crystal  system  method  remark  result
wurtzite AlN with B on 4.17% of the cation sites and Gd on 4.17% of the cation sites  stress-free, one quasi-random Al44B2Gd2N48 cell, uniform polarization reversal through the layered hexagonal structure  DFT-LDA  not checked against measurements  transition-state energy for polarization switching, relative to the initial polar state 237.3 meV per formula unit; total energy change on polarization reversal with the dopant configuration frozen -4.0 meV per formula unit
free-standing 2H-MoSe$_{2}$ monolayer with an adsorbed Sc atom  -  r²SCAN+rVV10  the same atoms are lower as another defect; not checked against measurements  formation enthalpy of the neutral defect relative to hcp Sc 2.14 eV
theta-Al$_{2}$O$_{3}$  complex of an O-site vacancy and an O-site vacancy, charge +1, spin 1/2, on the O site with 3 Al at a mean 1.83 Å and the O site with 3 Al at a mean 1.79 Å, about C1 symmetry, nucleus: Al with 5 O at 1.83 to 1.96 Å, 3.23 Å from the atom with the most spin  PBEsol on HSE06 geometries  this charge is never the stable one  e²qQ/h of ²⁷Al 6.99 MHz; Voronoi atomic spin population ρ 0.051 electrons
cubic Y$_{2}$O$_{3}$  complex of C substituting for O and an O-site vacancy, lowest-energy structure on the migration pathway  r2SCAN meta-GGA  a rival form or path lies close; not checked against measurements  lowest diagonal component of the elastic dipole tensor in its principal axes, for charge state -2 and a Fermi level at the valence band edge (positive if it swells the crystal) 7.0 eV; middle eigenvalue of the elastic dipole tensor, charge state -2, E$_{F}$ at the valence band maximum (positive for lattice expansion) 10.0 eV; largest eigenvalue of the defect force-dipole tensor at charge -2, with the Fermi level at the valence band edge (positive when the defect expands the lattice) 15.1 eV